{"formula": "CaFeTi2O6", "sg": "#137", "xc": "r2SCAN+U", "bulk modulus [GPa]": 208}
{"formula": "ordered MnCoIrGa0.5Al0.5", "sg": "#115", "xc": "r2SCAN", "DOS(E_F) [per eV per atom]": 0.29}
{"formula": "MgAl", "sg": "#63", "xc": "r2SCAN", "CIELAB lightness L*": 93, "a* value": 0.00, "b* value": 0.00, "C* (CIELAB color)": 0.00}
{"formula": "Cs3AcNp2Te6", "sg": "C2/m", "xc": "r2SCAN+rVV10", "enthalpy of formation [eV atom⁻¹]": -1.55}
{"formula": "C8H16O5Sn", "sg": "#15", "xc": "r2SCAN+rVV10", "E(VB) − E(VB−1) [eV]": 0.00}
{"formula": "ScPd4In3", "sg": "#139", "xc": "r2SCAN", "average Bader volume per Sc atom [Å³]": 10.5, "average Bader volume per Pd atom [Å³]": 19.6, "average Bader volume per In atom [Å³]": 16.8}
{"formula": "La7Mg", "sg": "#225", "xc": "r2SCAN", "G [GPa]": 17.4, "E [GPa]": 42.7, "Poisson's ratio ν": 0.23, "ρ_calc [g cm⁻³]": 5.91, "bulk modulus B [GPa]": 26.0, "universal anisotropy index A^U": 1.9}
{"formula": "Cr2(SO4)3 (chromium(III) sulfate)", "sg": "#148", "xc": "r2SCAN+U", "in-plane (ab) hole effective mass [m_e]": 13, "hole eff. mass (c direction) [m_e]": 15}
{"formula": "Na2CuRhO4", "sg": "#10", "xc": "r2SCAN", "shortest Cu–O bond length [Å]": 2.04, "shortest Rh–O bond length [Å]": 2.04, "shortest Na–O bond length [Å]": 2.34}
{"formula": "K6Br2Cl3F", "sg": "#12", "xc": "r2SCAN+rVV10", "shortest K–F bond length [Å]": 2.85, "shortest K–Cl bond length [Å]": 3.04, "shortest K–Br bond length [Å]": 3.15}
{"formula": "NaAcTiO4", "sg": "#129", "xc": "r2SCAN", "in-plane electron effective mass m*_ab [m_e]": 0.62}
{"formula": "Ir4Zn3Ga", "sg": "#139", "xc": "r2SCAN", "absorptive part ε_2 of the interband dielectric function averaged from 800 to 2500 nm": 12}
{"formula": "ScNi4Ga", "sg": "F-43m", "xc": "r2SCAN", "interband imaginary permittivity ε″ at 3 eV": 13, "interband imaginary permittivity ε″ at 5 eV": 8.7}
{"formula": "VRh6Ge", "sg": "#123", "xc": "r2SCAN", "interband imaginary permittivity ε″ at 0.5 eV": 57, "interband imaginary permittivity ε″ at 0.75 eV": 46, "interband imaginary permittivity ε″ at 1 eV": 67, "interband imaginary permittivity ε″ at 1.25 eV": 68, "interband imaginary permittivity ε″ at 1.5 eV": 70, "interband imaginary permittivity ε″ at 2 eV": 51}
{"formula": "BaLaMn2Se5", "sg": "#123", "xc": "r2SCAN+rVV10", "shortest Mn–Se bond length [Å]": 2.46, "shortest La–Se bond length [Å]": 3.11, "shortest Ba–Se bond length [Å]": 3.50}
{"formula": "KTiCl4", "sg": "#15", "xc": "r2SCAN+U+rVV10", "m_e* [m_e]": 5.50}